DFT results

YGaI (space group P-3m1), p-type conduction by HSE06 + spin-orbit coupling => thermopower at 300 K for a doping level of 1e+18 cm⁻³ -62 μV K⁻¹, thermopower at 300 K for a doping level of 1e+19 cm⁻³ -62 μV K⁻¹, thermopower at 300 K for a doping level of 1e+20 cm⁻³ -58 μV K⁻¹, thermopower at 300 K for a doping level of 1e+21 cm⁻³ 20 μV K⁻¹
titanium disulphide (space group P63mc), p-type conduction by HSE06 + spin-orbit coupling => thermopower at 300 K for a doping level of 1e+18 cm⁻³ 418 μV K⁻¹, thermopower at 300 K for a doping level of 1e+19 cm⁻³ 235 μV K⁻¹, thermopower at 300 K for a doping level of 1e+20 cm⁻³ 108 μV K⁻¹, thermopower at 300 K for a doping level of 1e+21 cm⁻³ 30 μV K⁻¹
TiBe (space group Pm-3m), holes by HSE06 + spin-orbit coupling => thermopower at 300 K for a doping level of 1e+18 cm⁻³ 25 μV K⁻¹, thermopower at 300 K for a doping level of 1e+19 cm⁻³ 25 μV K⁻¹, thermopower at 300 K for a doping level of 1e+20 cm⁻³ 24 μV K⁻¹, thermopower at 300 K for a doping level of 1e+21 cm⁻³ 18 μV K⁻¹
silicon(IV) oxide (space group Ibam), p-type conduction by r2SCAN + spin-orbit coupling => thermopower at 300 K for a doping level of 1e+18 cm⁻³ 779 μV K⁻¹, thermopower at 300 K for a doping level of 1e+19 cm⁻³ 580 μV K⁻¹, thermopower at 300 K for a doping level of 1e+20 cm⁻³ 382 μV K⁻¹, thermopower at 300 K for a doping level of 1e+21 cm⁻³ 186 μV K⁻¹